{"formula": "IrCu", "sg": "P4/mmm", "xc": "LDA (VWN)", "ρλ figure of merit for basal-plane transport [10⁻¹⁶ Ω m²]": 4.018, "ρλ along the c-axis [10⁻¹⁶ Ω m²]": 5.425}
{"formula": "ScCl", "sg": "No. 166", "xc": "PBE+D3(BJ)", "ρλ figure of merit for basal-plane transport [10⁻¹⁶ Ω m²]": 15.46, "ρλ along the c-axis [10⁻¹⁶ Ω m²]": 47.83}
{"formula": "γ-TiCu", "sg": "P4/nmm", "case": "at 6 GPa", "xc": "GGA-PBE", "ρλ figure of merit for basal-plane transport [10⁻¹⁶ Ω m²]": 9.491, "ρλ along the c-axis [10⁻¹⁶ Ω m²]": 13.81}
{"formula": "In", "sg": "No. 139", "xc": "GGA-PBE", "ρλ figure of merit for basal-plane transport [10⁻¹⁶ Ω m²]": 7.314, "ρλ along the c-axis [10⁻¹⁶ Ω m²]": 7.872}
{"formula": "TaZrCN", "sg": "R3m", "case": "on the lattice of TaNbCN", "xc": "GGA-PBEsol", "ρλ figure of merit for basal-plane transport [10⁻¹⁶ Ω m²]": 7.858, "ρλ along the c-axis [10⁻¹⁶ Ω m²]": 11.95}